(010)-oriented ordered Zr0.5Ti0.5Si surface (Pmn21), 13.5 Å thick film
functional: DFT (PBE)
E_vac − E_F: 2.6 eV

Al (Fm-3m)
functional: DFT-LDA
electronic DOS in a window of about ±0.2 eV centered on the Fermi energy: 0.380 states/eV per atom
avg. Fermi velocity v_F: 14.96 10⁵ m/s

HfTa3WC5 (Imm2)
functional: PET-MAD-S 1.6 (machine-learned potential)
formation energy: -0.6 eV atom⁻¹

Zn2Na2O3 (P43212), nitrogen incorporated on the oxygen sublattice (4-fold site), on 1 of 12 sublattice sites
functional: r2SCAN meta-GGA
total spin moment per cell: 1 Bohr magnetons